DFT results

crystal	symmetry	case	theory	remark	result	measured
ScAlGa6O12	P1	under biaxial strain of -0.75% in the (001) plane	PBE	-	lattice parameter a 6.163 Å; cell length b 6.339 Å; lattice parameter c 6.729 Å; mass per unit volume 5.154 g/cm³; average distance from each atom to its closest neighbor 1.877 Å; d_min(Ga–first shell) 1.857 Å	-
HgTiO3	R-3c	+1% uniaxial strain along [1-100]	PET-MAD-S 1.6 (machine-learned potential)	-	volume 11.5 Å^3/atom	-
SiSn	Pm-3m	-	r2SCAN	doubtful	density of states within about 0.2 eV of the Fermi energy 0.511 states/eV per atom	-
ZrTiO4	Cmmm	+2.25% uniaxial strain along [010]	PBEsol	-	lattice parameter a 6.654 Å; cell length b 6.857 Å; lattice parameter c 3.089 Å; mass per unit volume 4.786 g/cm³; average distance from each atom to its closest neighbor 1.991 Å; d_min(Ti–first shell) 1.960 Å	unstrained ZrTiO4 (orthorhombic, Pbcn): density = 5.06 g/cm³
ordered Ta0.5Nb0.5N	Pmma	+1% axial strain in the [010] direction	r2SCAN	-	lattice parameter a 5.598 Å; cell length b 2.991 Å; lattice parameter c 5.112 Å; mass per unit volume 11.71 g/cm³; average distance from each atom to its closest neighbor 2.207 Å; d_min(Ta–first shell) 2.201 Å	-
Ni3FeSi4	R3	-	PBEsol	-	volume 10.9 Å^3/atom	-
ordered Ge0.5Si0.5O2	P321	at 9 GPa	r2SCAN	-	harmonic average of the effective mass of holes over crystal directions 1.653 m0	-
InGa4P3As2	R3m	-	AM05	doubtful: it includes the strain energy of another functional's geometry	E_f -0.32 eV/atom	-
beta-silicon nitride	-	initial structure: P63	SevenNet-l3i5 (machine-learned potential)	-	C44 97.89 GPa; E − E(P63/m) 0.00 meV per atom	C44 = 124 GPa (β)
InBNP	P-6m2	-	PBE+D3(BJ)	doubtful	shear modulus (VRH average) 17.76 GPa; VRH-averaged elastic modulus E 48.92 GPa; C11 265.2 GPa; C12 226.0 GPa; C13 -0.21 GPa; C33 23.30 GPa	-
MoTe2	-	sheet, -1.5% biaxial strain in its plane	BLYP	-	density of states within about 0.2 eV of the Fermi energy 0.191 states/eV per atom; E_strain 6.024 meV per atom; mean in-plane stress (σxx + σyy)/2 (negative in compression) -1.596 N/m	-
ordered AlP0.5As0.5	P3m1	-	GFN1-xTB (tight binding)	-	C44 27.03 GPa; Voigt-Reuss-Hill Poisson ratio ν_VRH 0.293; Vickers hardness (empirical model) 4.979 GPa; aggregate compressional wave velocity VP 6.031 km/s; transverse sound velocity vt of the polycrystalline aggregate 3.264 km/s; θD from the mean sound velocity 390.4 K	-
Cd2ZnS2Se	P3m1	+6.75% shear strain between [0001] and [1-100]	HSE06@PBE	-	calculated direct gap Eg,dir 1.409 eV	-
CoAgO4	Amm2	-	rev-vdW-DF2	-	volume 10.3 Å^3/atom	-
CaTiO3	P4mm	-	PBEsol	-	mass per unit volume 3.880 g/cm³; average distance from each atom to its closest neighbor 1.975 Å; lattice parameter a 3.812 Å	CaTiO3 (Pnma): density = 4.02 g/cm³ (298 K)
MgZnSn2O6	R3	-	r2SCAN	-	calculated direct gap Eg,dir 2.756 eV	-
AgNaF2	R-3m	-	PET-MAD-S 1.6 (machine-learned potential)	-	C44 4.98 GPa; Voigt-Reuss-Hill Poisson ratio ν_VRH 0.415; aggregate compressional wave velocity VP 3.723 km/s; transverse sound velocity vt of the polycrystalline aggregate 1.420 km/s; θD from the mean sound velocity 202.3 K	-
rock-salt lanthanum monoselenide	-	-	PBEsol	-	E_f -2.03 eV/atom	formation enthalpy = -398.5 kJ/mol (298.15 K, derived from measured atomisation enthalpy, Knudsen effusion mass spectrometry)
ordered HgSe0.4Te0.6	R3m	under biaxial strain of +2% in the (001) plane	r2SCAN	-	calculated VBM–CBM gap 0.00 eV	-
PbGeO2	P4/nmm	-	rVV10	-	lattice parameter a 3.856 Å; lattice parameter c 9.738 Å; mass per unit volume 7.153 g/cm³; average distance from each atom to its closest neighbor 2.202 Å	-
HfSi2O6	C2	-	PBEsol	without LO-TO splitting	ω_max(Γ) 1081 1/cm	-
In2Ga2P3Sb	Amm2	-	PBE	-	volume 25.8 Å^3/atom	-
BaMgCd4Sb4	P2/m	-	r2SCAN	-	E_f -0.42 eV/atom	-
AgInCuSn	Pm	at 4.5 GPa	PET-MAD-S 1.6 (machine-learned potential)	-	volume 18.8 Å^3/atom	-
TiHfCN	P4/mmm	+0.8% axial strain in the [001] direction	PBEsol	-	mean ε_trans -0.137 %	-
CuSnZn2O4	C2/m	-1.5% biaxial strain in the (001) plane	PBE	-	volume 13.1 Å^3/atom	-
LuNi5	P6/mmm	under biaxial strain of +1.2% in the (11-20) plane	PBEsol	-	density of states within about 0.2 eV of the Fermi energy 1.049 states/eV per atom; spin polarization near the Fermi level -22.55 %; maximum atom-resolved spin moment 0.332 μB; E_strain 3.499 meV per atom; mean biaxial stress (tension positive) 3.689 GPa	-
MgAg	Pm-3m	in the unit cell of YAg	PBEsol	-	bulk modulus B 15 GPa	unstrained MgAg (beta', Pm-3m): bulk modulus = 64.8 GPa (single crystal, 350 K, from single-crystal elastic constants)
TiTaNbCo9	P4mm	under biaxial strain of -1.5% in the (110) plane	PBEsol	-	lattice parameter a 3.560 Å; lattice parameter c 10.52 Å; mass per unit volume 10.62 g/cm³; average distance from each atom to its closest neighbor 2.476 Å; d_min(Nb–first shell) 2.485 Å; longest Nb bond length in the first coordination shell 2.549 Å	-
Hf4CN3	Cmmm	-1.5% axial strain in the [100] direction	PBEsol	-	lattice parameter a 6.297 Å; cell length b 9.049 Å; lattice parameter c 3.217 Å; mass per unit volume 13.91 g/cm³; average distance from each atom to its closest neighbor 2.247 Å; d_min(Hf–first shell) 2.242 Å	-
Sr2NbZrO6	P4/mmm	-	MACE-MPA-0 (machine-learned potential)	-	volume 14.2 Å^3/atom	-
La5Pb3	P63/mcm	under biaxial strain of -1.2% in the (0001) plane	PBE	-	density of states within about 0.4 eV of the Fermi energy 1.038 states/eV per atom; E_strain 3.149 meV per atom; mean biaxial stress (tension positive) -1.206 GPa	-